Simulation summary

near-interface O interstitial in the m-HfO$_2$(001)/a-SiO$_2$ stack, 2.3 Å into the monoclinic HfO2 from interface 2, bonded to 3 Hf at charge 0, bonded to 3 Hf at charge -2 by TASK (remark: one site in one model; a metastable level in HSE06; the defect moves or rebonds away from this site; its depth differs with its charge; the same calculation in HSE06 missed its lab check) -> CTL (-1/-2) relative to the m-HfO$_2$ VBM 1.51 eV